Computed values

Formula  Symmetry  Theory  Remark  Result
Au₂CaZn₁₀  #69  r²SCAN  -  absorption of a small sphere in water (400 to 700 nm) 14 μm²/μm³; absorption of a small sphere in water (700 to 1350 nm) 2.4 μm²/μm³
CuIr₂Sr₂  #71  r²SCAN  -  permittivity at 633 nm (ε1) 0.65; permittivity at 633 nm (ε2) 11
SrBr₂·6H₂O  #150  r2SCAN+rVV10 shifted to the HSE06 gap  -  onset of direct absorption at 1 per μm 5.57 eV; calculated onset above band gap 0.09 eV; onset of direct absorption at 10 per μm 6.58 eV; direct absorption at 589 nm 0.00 per μm; efficiency of an ideal solar cell 0.5 μm thick by direct absorption 0.0 %
lutetium disilicate (Lu₂Si₂O₇)  #96  r²SCAN  -  distance to the next valence band 0.00 eV
GdLuO₃  #62  r²SCAN  -  electrons per atom (filled shells, Gd 5d) 1.2; band centre from the valence band top (filled shells, Gd 5d) -2.47 eV; electrons per atom (filled shells, Gd 4f) 7.1; band centre from the valence band top (filled shells, Gd 4f) -2.71 eV; electrons per atom (filled shells, Lu 5d) 1.2; band centre from the valence band top (filled shells, Lu 5d) -2.62 eV
Al₄CaNi₂Y  #38  r²SCAN  -  elastic constant (C11) 155 GPa; elastic constant (C12) 66.3 GPa; elastic constant (C13) 43.6 GPa; elastic constant (C22) 170 GPa; elastic constant (C23) 50.1 GPa; elastic constant (C33) 108 GPa
MnPt₂Zn₆  #12  r²SCAN  -  resistivity times mean free path along worst axis 16.8 ×10⁻¹⁶ Ω m²; spin polarisation of current 34 %
GaLa₂Zn₂  #12  r²SCAN  -  volume 24.5 Å³/atom
C2H2ClN3  Pca21  r2SCAN+rVV10 shifted to the HSE06 gap  -  refractive index at 589 nm (along a) 1.78; refractive index at 589 nm (along b) 1.57; refractive index at 589 nm (along c) 1.87
Co₄Hf₃Mg  #166  r²SCAN  -  field gradient Vzz (Mg) 0.27 ×10²¹ V/m²; field gradient's asymmetry (Mg) 0.00; quadrupole coupling size (Mg) 1.30 MHz; highest NQR line (Mg) 0.390 MHz
CoCrFeSi  #216  r²SCAN  metallic, and in good metals electrons carry most of the heat  bulk over shear modulus 2.59; longitudinal sound speed 7.09 km/s; transverse sound speed 3.58 km/s; mean sound speed 4.01 km/s; Debye temperature 540 K; minimum lattice thermal conductivity 1.6 W/(m K)
Mn₂Se₆Ti  #12  r2SCAN+rVV10  -  plasma frequency 0.62 eV; rms Fermi velocity 1.98 ×10⁵ m/s; resistivity times mean free path 298 ×10⁻¹⁶ Ω m²; lowest plasma frequency 0.26 eV; highest plasma frequency 0.77 eV; resistivity times mean free path along best axis 209 ×10⁻¹⁶ Ω m²